First-principles data

α-cristobalite SiO$_2$(101) with 4.9 Q3 silanols (single Si-OH) per nm², reaction O-AlEt2* → O-Al(CH2CH2)* + C2H6 (hydrogen transfer between ligands; following O-H* + AlEt3 → O-AlEt2* + C2H6; the grafted Al is bonded to one O and one OH of the surface), slab model with a 1.63 nm² lateral cell; transition-state theory on ωB97M-V//r2SCAN+rVV10 (remark: not checked against measurements; a lower path may exist); log10 of the rate constant of crossing the barrier in s⁻¹ (100 °C): -29.3; log10 of the rate constant of crossing the barrier in s⁻¹ (200 °C): -20.4; log10 of the rate constant of crossing the barrier in s⁻¹ (300 °C): -14.5; log10 of the rate constant of crossing the barrier in s⁻¹ (400 °C): -10.4
clean Si(111)-2×2 with adatoms, band of the Si-Si stretch of SiH3 bonded to Si (mixed with the Si-Si stretch of SiH2 bonded to two Si; motion of the slab's own bonds; one mode per cell) at the reacting site after the step Si2H6(g) → Si2H5* + H* (at an adatom and the nearest rest atom (bare Si and bare Si)), computational cell 1.5 nm² in area; r2SCAN+rVV10 (remark: not checked against measurements; this method's intensities are noisy on Si and Ge, and weak ones by twofold or more; the product may have lower forms); infrared intensity (per cell, field normal to the surface): 0.6 km/mol
AlN (wurtzite), Sc content 8.33% of cation sites, (0001) film, in-plane biaxial strain +2%, a single quasi-random Al$_{44}$Sc$_4$N$_{48}$ configuration, best (lowest) unconstrained path found for reversing P in 48 f.u.; r2SCAN+rVV10; volume per cation site (at the transition state): 22.01 Å³; c/a ratio (at the transition state): 1.544; computed band gap (at the transition state): 3.95 eV
freestanding (100)-oriented monoclinic HfO$_2$ (P21/c) thin film with a thickness of 6 cation layers, p(2×1) cell, clean slab; HSE06 on r2SCAN+rVV10 geometries (remark: not checked against measurements; the k-mesh can miss a band edge); ionisation energy (mean of both faces): 8.28 eV; electron affinity (mean of both faces): 3.02 eV; computed band gap (counting any surface states): 5.25 eV
the intermediate in the aqueous cleavage of the Si-H bond of Si(GeH3)3-H (a cluster model of SiGe) by F⁻, 3 further explicit waters, etchant at 1 mol/L, associative path; at this point: adduct; ωB97M-V/SMD//B3LYP-D4; Si-H Wiberg bond order (bond to the leaving group): 0.91; intrinsic atomic orbital charge on the central Si: 0.44 e; intrinsic atomic orbital charge on the leaving H: -0.14 e; Si-F Wiberg bond order (new bond): 0.26
dissociative attachment process e + WSCl$_4$ → Cl + WSCl$_3$⁻ in the gas phase; B2GP-PLYP-D3(BJ)//ωB97X-D3(BJ) (remark: not checked against measurements); thermochemical threshold energy at 0 K: 0.79 eV
one Bi atom on free-standing monolayer 1H-WS2 with a vacancy of one W and all its six S neighbours, where it lands, in a periodic sheet of 74 atoms; r2SCAN+rVV10; highest filled level relative to the vacuum (on the atom's side): -5.58 eV; lowest empty level relative to the vacuum (on the atom's side): -5.41 eV
reaction Cu(C2H5)* + H* → Cu* + C2H6* on Al-terminated θ-CuAl2(001); harmonic transition-state theory on optB88-vdW//rev-vdW-DF2 (remark: the same calculation in rev-vdW-DF2 missed its lab check on barriers; a lower minimum lies just before the saddle); log10 of the forward rate constant in s⁻¹ (200 °C, per site at unit coverages): 4.5; log10 of the forward rate constant in s⁻¹ (300 °C, per site at unit coverages): 5.9; log10 of the forward rate constant in s⁻¹ (400 °C, per site at unit coverages): 6.9